* substitutional H on an O site (H_O) in low-density amorphous InGaZnO₄ (5.24 g/cm³): DD-PBE0 (remark: a learned potential made the glass; not checked against measurements; leaves out levels buried in the valence band; some of its traps are shallow in r2SCAN, and may ionise in a larger cell) scatter (standard deviation) over sites of the occupied Kohn-Sham defect level, q = -1 0.42 eV